Calculated properties

At the hybrid DFT (HSE06) level, monoclinic K2WO4 (C2/m, #12) shows a calculated direct band gap of 6.40 eV.

At the r2SCAN0 level, tetragonal Sr4Bi2O (I4/mmm, #139) shows a calculated direct band gap of 2.47 eV, a ρ_calc of 5.94 g cm⁻³ and an E_compound − E_competing phases of -68 meV/atom.

In experiments on YNbO4 (C2/c), the optical gap is 4.4 eV (luminescence excitation spectrum). At the hybrid DFT (HSE06) level, fergusonite YNbO4 shows a calculated direct band gap of 5.38 eV.

At the hybrid DFT (HSE06) level, cubic Hf3SiO8 (P-43m, #215) shows a calculated direct band gap of 6.07 eV and a calculated band-gap energy (incl. SOC) of 6.03 eV.

According to hybrid DFT (HSE06), trigonal Zn5SeS4 (P3m1, #156) has a calculated direct band gap of 2.79 eV.

According to hybrid DFT (HSE06), monoclinic Y(NO3)3 (P21/c, #14) has a calculated direct band gap of 5.37 eV.

At the hybrid DFT (HSE06) level, tetragonal BaCu2O2 (I41/amd, #141) shows a calculated direct band gap of 2.58 eV.

At the hybrid DFT (HSE06) level, rock-salt BaTe (Fm-3m, #225) shows a calculated direct band gap of 2.75 eV and a calculated band-gap energy (incl. SOC) of 2.05 eV.

At the hybrid DFT (HSE06) level, Cs2KAsF6 (Fm-3m) shows a calculated direct band gap of 6.06 eV.

At the hybrid DFT (HSE06) level, monoclinic HfWO4 (C2/m, #12) shows a calculated direct band gap of 1.54 eV and a calculated band-gap energy (incl. SOC) of 1.00 eV.

According to hybrid DFT (HSE06), monoclinic NaInW2O8 (P2/c, #13) has a calculated direct band gap of 4.82 eV.

According to hybrid DFT (HSE06), hexagonal Lu2Fe3O7 (P63/mmc, #194) has a calculated direct band gap of 0.54 eV.